Simulation summary

According to DD-RSH-CAM with spin-orbit coupling, CsCdAs (space group P4/nmm) has a calculated bandgap difference (lowest direct − fundamental, DD-RSH-CAM) of 0.09 eV.
At the DD-RSH-CAM with spin-orbit coupling level, Ta2MgO6 (space group P-31m) shows a calculated bandgap difference (lowest direct − fundamental, DD-RSH-CAM) of 0.27 eV.
According to DD-RSH-CAM with spin-orbit coupling, CsNbOF4 (space group C2) has a calculated bandgap difference (lowest direct − fundamental, DD-RSH-CAM) of 0.04 eV.
At the DD-RSH-CAM with spin-orbit coupling level, LiBaSr2CuSc2O5Te2 (space group I-4m2) shows a calculated bandgap difference (lowest direct − fundamental, DD-RSH-CAM) of 0.10 eV.